DFT results

crystal, space group, system, method, remark, result
cubic SrNiO3, -, -, r2SCAN, -, magnetic moment 0.2 μ_B/atom
ZnGeAsP, I212121, "temperature: 300, mass of: As, mass: 31.0", "Boltzmann equation in r2SCAN, with As's mass set to 31", -, "r2SCAN Boltzmann-transport lattice thermal conductivity κ_lat at 300 K, averaged over x, y and z, with the mass of one element artificially changed 33.88 W/(m K); largest principal value of the r2SCAN BTE lattice thermal conductivity tensor at 300 K with the mass of one element artificially altered 35.08 W/(m K); minimum over directions of the lattice thermal conductivity κl at 300 K from r2SCAN Boltzmann transport with mass substitution on one element 32.18 W/(m K); κ_lat anisotropy ratio (max/min) at 300 K from the r2SCAN phonon BTE with mass substitution on a single element 1.09; direction-averaged κL at 300 K without isotope scattering (r2SCAN phonon BTE, modified atomic mass for one element) 36.83 W/(m K); average phonon linewidth-to-frequency ratio at 300 K from the r2SCAN Boltzmann transport equation with the mass of one element modified 0.69 %"
Mg6SeS5, C2/m, (10-1) surface, r2SCAN, -, surface energy σ 0.5 J/m²
CaGa2O4, Pna21, (110) surface, r2SCAN, may be polar, surface energy σ 1.3 J/m²
Mg(IO3)2·H2O, No. 14, -, r2SCAN0, -, ΔHf -0.9 eV atom⁻¹
ordered GaSb0.5P0.5, No. 115, "gap: HSE06, wavelength: 589, thickness: 500", r2SCAN with independent particles and HSE06's gap, -, variation of the optical absorption onset with polarisation 0.21 eV; linear absorption coefficient at a wavelength of 589 nm 7.94 per μm; theoretical maximum solar cell efficiency for a film 500 nm thick 25.3 %; IPA optical dielectric constant 11.31
pyrite-type MgSe2, -, -, Boltzmann equation in r2SCAN, -, "relative coherence contribution to the lattice thermal conductivity at 300 K (BTE, r2SCAN) 2.38 %; highest-to-lowest directional ratio of lattice thermal conductivity κl at 300 K obtained by solving the BTE with r2SCAN force constants 1.00; minimum principal component of κph(300 K) from the BTE at the r²SCAN level 6.42 W/(m K); average relative linewidth ⟨Γ/ω⟩ at 300 K from the r2SCAN phonon Boltzmann equation 1.27 %; average lattice thermal conductivity at 300 K from the Boltzmann transport equation with r2SCAN 6.42 W/(m K)"
Ga2TeSe2, No. 109, -, r2SCANh, -, high-frequency relative permittivity 6.00; lowest zone-centre optical mode frequency 46 cm⁻¹; ω_max(Γ) with LO–TO splitting 296 cm⁻¹